Calculated properties

According to harmonic transition-state theory on RPBE//rev-vdW-DF2, the reaction Ru(CH2CHCHCH2)(CO)3* + O* → Ru(CO)3* + CH2CHCHCH2O* on Ru(0001) precovered with 10.1 O per nm² (1.59 nm² cell) (remark: a ligand is bound by another atom than usual; the barrier may be too low, as DFT didn't follow the whole path; a lower path may have been missed; only an estimate, as no saddle converged; may be too fast, as any rise to the separated fragments isn't counted) has a common logarithm of the rate constant of the forward reaction in s⁻¹ per site, at 200 °C and unit coverages of -2.1, a common logarithm of the rate constant of the forward reaction in s⁻¹ per site, at 300 °C and unit coverages of 1.0 and a common logarithm of the rate constant of the forward reaction in s⁻¹ per site, at 400 °C and unit coverages of 3.2.
According to harmonic transition-state theory on rev-vdW-DF2, CH2CF2* → CHCF2* + H* on Rh(100) (remark: this method missed its lab check on barriers) has a decadic logarithm of the forward rate coefficient in s⁻¹ at 200 °C of 8.7, a decadic logarithm of the forward rate coefficient in s⁻¹ at 300 °C of 9.4, a decadic logarithm of the forward rate coefficient in s⁻¹ at 400 °C of 9.9, a log10(k_rev/s⁻¹) at 300 °C, per site at unit coverages of 8.2 and a log10 of the reaction probability per gas-surface collision at 300 °C of 0.0.
At the harmonic transition-state theory on optB88-vdW//rev-vdW-DF2 level, the reaction CH3OH* → CH3O* + H* on Ir(111) precovered with 7.8 Cl per nm² (1.03 nm² cell) (remark: the same calculation in rev-vdW-DF2 missed its lab check on clean surfaces' barriers; the layer rearranges into a higher form than its reference, and a lower one may exist; the search may have missed a lower arrangement of the layer) shows a decadic logarithm of the forward rate coefficient in s⁻¹ at 200 °C of -1.0, a decadic logarithm of the forward rate coefficient in s⁻¹ at 300 °C of 1.4, a decadic logarithm of the forward rate coefficient in s⁻¹ at 400 °C of 3.2, a log10(k_rev/s⁻¹) at 300 °C, per site at unit coverages of 8.5 and a log₁₀ of the reaction probability per gas-surface collision at 300 °C, without blocking by the layer of -10.3.
According to harmonic transition-state theory on optB88-vdW//rev-vdW-DF2, the reaction MoCp2* + O* → Mo(Cp)* + cyclo[CH(O)CHCHCHCH]* on Mo(321) (remark: the same calculation in rev-vdW-DF2 missed its lab check on barriers; an adsorbate's ring lies on the surface, and has nearly left its metal; the barrier may be far too high, as the path may not begin at the reactant's lowest pose; only an estimate, as no saddle converged) has a common logarithm of the rate constant of the forward reaction in s⁻¹ per site, at 200 °C and unit coverages of -14.6, a common logarithm of the rate constant of the forward reaction in s⁻¹ per site, at 300 °C and unit coverages of -9.6 and a common logarithm of the rate constant of the forward reaction in s⁻¹ per site, at 400 °C and unit coverages of -6.1.
According to harmonic transition-state theory on optB88-vdW//rev-vdW-DF2, the reaction Ru(chd)(CO)3* → Ru(chd)(CO)2* + CO* on Al-terminated RuAl(100) precovered with 4.3 C2H5 per nm² (1.61 nm² cell, chd: 1,3-cyclohexadiene) (remark: the same calculation in rev-vdW-DF2 missed its lab check on clean surfaces' barriers; the saddle has no imaginary mode on a rigid slab; DFT didn't follow the whole path; may be too fast, as any rise to the separated fragments isn't counted) has a decadic logarithm of the forward rate coefficient in s⁻¹ at 200 °C of -3.4, a decadic logarithm of the forward rate coefficient in s⁻¹ at 300 °C of -1.2, a decadic logarithm of the forward rate coefficient in s⁻¹ at 400 °C of 0.4 and a log₁₀ of the reaction probability per gas-surface collision at 300 °C, without blocking by the layer of -11.8.